Simulation summary

NbAs2 (C2/m), (100) surface, 8.1 Å film; r²SCAN; vacuum work function: 4.76 eV
IrV8 (I4/mmm), (100) slab, film thickness 8.9 Å; HSE; vacuum work function: 3.84 eV
Pt3Zn2 (P4/mmm), (110) slab, film thickness 4.0 Å; HSE; vacuum work function: 5.17 eV
Co2Ni2Ru3 (Cm), (010) slab, film thickness 5.1 Å; BEEF-vdW; vacuum work function: 4.70 eV
AlFeMnW (F-43m), (110) slab, film thickness 4.1 Å; SOGGA; vacuum work function: 4.82 eV
CuBiS2 (R-3m), (10-10) surface, 10.8 Å film; GGA-PBEsol; vacuum work function: 5.25 eV
TaIr5 (Cmmm), (100) surface, 3.9 Å film; MS0; vacuum work function: 5.13 eV
Al8Ru, (100) slab, approximately 13 Å thick, {110} in cubic notation; LDA; vacuum work function: 4.07 eV
ordered WS1.5Te0.5 (Cm), 2D sheet, 3-layer stack; HISS (remark: doubtful); vacuum work function: 6.35 eV
MnSi2 (I4/mmm), (001) surface, 3.7 Å film; GGA-PBEsol; vacuum work function: 4.79 eV
Co2Ga4IrNi (R-3m), (11-20) slab, film thickness 10.3 Å; r²SCAN; vacuum work function: 4.84 eV
C3Hf4 (R-3m), (10-11) slab, film thickness 5.6 Å; N12; vacuum work function: 3.96 eV
Nb2WMo (F-43m), (110) surface, 4.5 Å film; r²SCAN; vacuum work function: 4.42 eV
Mg3Pt2Rh (P-3m1), (10-10) slab, film thickness 7.6 Å; r²SCAN; vacuum work function: 3.95 eV
L10 FeNi (P4/mmm), (110) slab, film thickness 5.2 Å; GGA-PBEsol; vacuum work function: 4.77 eV
Nb4RhTi4 (I4/mmm), (100) slab, film thickness 9.6 Å; r2SCAN+D3(BJ); vacuum work function: 3.43 eV
AlV3W2 (P4/mmm), (110) slab, film thickness 8.8 Å; HISS; vacuum work function: 4.98 eV
Mo3NbW (I4mm), (110) slab, film thickness 4.5 Å; r2SCAN+SOC; vacuum work function: 4.44 eV
ordered Mg0.75Zn0.25Ga (Immm), (100) slab, film thickness 7.5 Å; HSE; vacuum work function: 3.38 eV
Pd2Ni3 (R-3m), (10-11) surface, 9.0 Å film; GGA-PBEsol; vacuum work function: 4.94 eV
Sc3Co2Zn (P4/mmm), (101) surface, 5.9 Å film; GGA-PBEsol; vacuum work function: 3.49 eV
Ce2HLiO3 (Immm), (100) slab, film thickness 6.9 Å; BEEF-vdW; vacuum work function: 2.58 eV
NiPd2Te2 (Ibam), (010) slab, film thickness 22.5 Å; BEEF-vdW; vacuum work function: 4.73 eV
BCo2GeY, (100) slab, approximately 7 Å thick, indexed in the unit cell of the ordered structure; HSE12; vacuum work function: 3.82 eV